When NiAl3 [C2/m] is calculated with PBEsol, the volume is 13.9 Å³/atom.
We ran PBE on a thin (001)-oriented layer of silicon(IV) oxide (thickness ≈ 9 Å) and found that its lattice constant a is 7.201 Å, its lattice constant b is 7.201 Å, its mean distance to the nearest neighbour is 1.606 Å and its height between the outermost atoms is 8.113 Å.
We ran LDA on L12 FePt₃ [Pm3̄m, No. 221] (remark: doubtful) and found that its density of states within about 0.4 eV of the Fermi level is 1.106 states/eV per atom and its spin polarisation near the Fermi level is -35.03 %.
We ran PBEsol on silver at the manganese position (Ag_Mn) in MnMgTe₂ [P4̄m2, No. 115] (substitution level 1/8) and found that its theoretical widest gap near the Fermi level is 1.163 eV and its theoretical gap between filled and empty levels is 0.000 eV.
When a neutral silicon antisite on the cobalt site (Si_Co) (site 1 of 2) in Co₄ZrCaSi₄ [C2/m, No. 12] (30-atom simulation cell) is calculated with PBEsol, the mean outward shift of the defect site's first shell of neighbours is 0.129 Å and the largest shift of a host atom is 0.142 Å.
When the (112̄0) face of CoNiO₂ [R3̄m, No. 166] (7.0 Å thick layer) is calculated with PBEsol, the mean distance to the nearest neighbour is 1.801 Å, the distance between the film's outermost nuclei is 5.447 Å and the shortest distance between two atoms is 1.768 Å.
We ran PBE+D3(BJ) on a free-standing 2D crystal of V₂PAsS₆ [Cm, No. 8] (2-layer) and found that its cleavage energy is 0.41 J/m2.
When Al₂Ce₂GeSi [Imm2, No. 44] is calculated with PBE, the volume is 21.9 Å³/atom.
When iron at the indium position (Fe_In) in indium monoarsenide [P3m1, No. 156] (substitution level 1/18) is calculated with r2SCAN+rVV10, the net spin moment of the cell is 5 μB and the largest spin moment on one atom is 3.464 μB.
When a neutral selenium vacancy defect (Vac_Se) in a sheet of GeSSe (supercell of 36 atoms at an in-plane biaxial strain of -1%, chemical potentials of the pure elements) is calculated with SevenNet-0 (machine-learned potential), the defect formation energy is -0.08 eV.
When CdSe (hexagonal, P63mc) is measured, the electron affinity is 4.95 eV. We ran PBE on the (110) surface of zinc-blende CdSe [F-43m] (10.7 Å film) and found that its electron affinity is 4.22 eV.
When the (110) surface of tetragonal zircon BiVO4 [I41/amd] (7.7 Å film) is calculated with r2SCAN+rVV10, the theoretical band gap is 2.42 eV.